Simulation summary

Task: estimate the WC result for the (11$\bar{2}$0) Na$_2$CdSTe surface (P3m1, no. 156) (11.4 Å film) (remark: doubtful: it includes the strain energy of another functional's geometry).
Answer: E$_{surf}$ 0.36 J m⁻²

Q: What does r2SCAN meta-GGA give for the (10$\bar{1}$0) NbCu$_2$ surface (P6$_3$/mmc, no. 194) (12.5 Å film)?
A: The E$_{surf}$ is 2.05 J m⁻².

Q: What does r2SCAN meta-GGA give for CaLaN4 (C2)?
A: The average DOS within approximately ±0.4 eV of the Fermi level is 0.455 states/eV per atom.

Task: estimate the MVS result for the (110) CaAlSi surface (I4$_1$md, no. 109) (13.4 Å film).
Answer: work function Φ 3.74 eV

Q: What does r2SCAN meta-GGA give for MnCo$_2$Ni$_4$ (Cm, no. 8)?
A: The average DOS within approximately ±0.4 eV of the Fermi level is 0.974 states/eV per atom, the spin polarisation near the Fermi level is -66.74 % and the max. atomic spin moment m$_s$ is 3.470 Bohr magnetons.

Task: estimate the r2SCAN meta-GGA result for the (111) Zr$_6$In$_2$N surface (Fm$\bar{3}$m, no. 225) (20.6 Å film).
Answer: average DOS within approximately ±0.2 eV of the Fermi level 1.189 states/eV per atom

Task: estimate the SCAN+rVV10 result for the (100) Ba$_4$As$_2$O surface (I4mm, no. 107) (10.1 Å film).
Answer: calculated band gap E$_g$ 0.66 eV

Task: estimate the HSE06 hybrid DFT result for ZrMnIn$_3$ (P2/m, no. 10) (remark: not the ground state).
Answer: magnetization M 0.83 μB per atom

Q: What does r²SCAN+D4 give for the (100) surface of Hg3Zn2Te5 (Imm2) (4.5 Å film)?
A: The conduction band minimum below the vacuum level is 3.45 eV.

Task: estimate the SevenNet-l3i5 (machine-learned potential) result for a neutral Al vacancy in WMo2Al (Fm-3m) (32-atom cell, from the pure elements).
Answer: formation enthalpy 3.04 eV

Task: estimate the SevenNet-l3i5 (machine-learned potential) result for neutral O at an interstitial site ($\mathrm{O_{i}}$) in Au$_5$Cu$_7$ (C2/m, no. 12) (36-atom cell, Au-rich).
Answer: formation enthalpy -0.22 eV

Task: estimate the HSE06 hybrid DFT result for a Ge dopant on a W site ($\mathrm{Ge_{W}}$) (5-fold site) in La$_2$W$_2$O$_9$ (P$\bar{1}$, no. 2) (1 in 4) (remark: doubtful: two programs disagree under PBEsol).
Answer: ΔE$_{sub}$ 6.39 eV

Q: What does PET-OMat-S (machine-learned potential) give for CeY$_3$Rh$_4$P$_4$ (C2, no. 5)?
A: The compression modulus is 136 GPa.

Task: estimate the r²SCAN+SOC result for the (100) Ta$_2$Al$_3$ surface (Fdd2, no. 43) (4.6 Å film).
Answer: average DOS within approximately ±0.2 eV of the Fermi level 0.541 states/eV per atom

Task: estimate the MGGAC result for a Hf dopant on a Cd site ($\mathrm{Hf_{Cd}}$) in chalcopyrite CdSiAs$_2$ (1 in 10).
Answer: calculated largest gap near E$_F$ 1.129 eV and calculated energy of the lowest unoccupied state relative to the highest occupied state 0.291 eV
When CdSiAs2 (chalcopyrite, I-42d) is measured, the band gap is 1.52 eV (300 K, direct, undoped).

Task: estimate the r2SCAN meta-GGA result for CuO (I4/m, no. 87).
Answer: cell parameter a 6.825 Å, length of lattice vector c 3.871 Å, crystallographic density D$_x$ 5.860 g cm⁻³, mean nearest-neighbour distance 1.921 Å and closest atom–atom distance 1.921 Å
In experiments on CuO (tenorite, C2/c), the density is 6.508 g/cm³ (299 K).